First-principles data

Ga2SrS4 [Cccm, #66], free carriers (electrons) by HSE06+SOC => Seebeck coefficient S at room temperature and doping concentration 1e+18 cm⁻³ -401 μV K⁻¹, Seebeck coefficient S at room temperature and doping concentration 1e+19 cm⁻³ -212 μV K⁻¹, Seebeck coefficient S at room temperature and doping concentration 1e+20 cm⁻³ -94 μV K⁻¹, Seebeck coefficient S at room temperature and doping concentration 1e+21 cm⁻³ -27 μV K⁻¹
ZnIn2Se4 [I-4], at 300 K by r2SCAN+rVV10 => cutoff frequency for 50% of the phonon heat transport in 100 nm grains 41 cm⁻¹, cutoff frequency for 90% of the phonon heat transport in 100 nm grains 75 cm⁻¹
InSbSe [Cm, #8] by r2SCAN and r2SCAN+rVV10 (remark: signs depend on the cell's orientation) => r33 (electronic contribution) -2.14 pm/V, r11 (electronic contribution) 0.06 pm/V, r13 (electronic contribution) -1.39 pm/V, r31 (electronic contribution) -1.00 pm/V, r51 (electronic contribution) -1.50 pm/V, r53 (electronic contribution) -0.92 pm/V
RuSrO3 [Pnma, #62] by r2SCAN meta-GGA => mean linear thermal expansivity at 100 K 3.5 ×10⁻⁶ K⁻¹, mean linear thermal expansivity at 200 K 6.7 ×10⁻⁶ K⁻¹, mean linear thermal expansivity at room temperature 8.3 ×10⁻⁶ K⁻¹, mean linear thermal expansivity at 400 K 9.2 ×10⁻⁶ K⁻¹, mean linear thermal expansivity at 500 K 9.6 ×10⁻⁶ K⁻¹, mean linear thermal expansivity at 700 K 10.1 ×10⁻⁶ K⁻¹; vs lab value: linear thermal expansion coefficient = 10.3 10⁻⁶/K (mean coefficient, undoped, dilatometry and HT-XRD)